First-principles data

Compound & Space group & Case & Theory & Volume [Å³/atom] \\
\hline
CaZnO2 & P-4m2 & -0.75% biaxial strain in the (001) plane & PBEsol & 13.0 \\
ZnSnO$_2$ & P4mm, no. 99 & at 4.5 GPa & LDA & 13.9 \\
SrSnHf2O6 & P4/mmm & - & PBEsol & 13.9 \\
Ti$_4$C$_3$N & Pm$\bar{3}$m, no. 221 & - & PBEsol & 9.7 \\
Pt$_2$Co$_3$Si$_{10}$ & I4/mmm, no. 139 & - & PET-OMat-S (machine-learned potential) & 14.1 \\
ZrSi$_2$O$_6$ & C222, no. 21 & - & PET-OMAD-S (machine-learned potential) & 17.1 \\
perovskite potassium bismuthate & - & - & MACE-MPA-0 (machine-learned potential) & 16.0 \\
Co$_3$Ni$_3$W$_2$ & Amm2, no. 38 & - & LDA & 11.0 \\